Simulation summary

Crystal & Space group & Case & Method & log D$_{tr}$ (or upper bound) for Ag in the ideal lattice from DFT-corrected MLIP MD at T = 600 K [cm²/s] & Arrhenius activation energy of silver diffusivity in the pristine bulk crystal from MD simulations using a DFT-corrected machine-learning potential [eV] \\
\hline
β-Ag2Te & P21/c & element: Ag, temperature: 600, vacancies: 0 & PET-MAD corrected by r2SCAN, by classical dynamics & -4.70 & 0.14 \\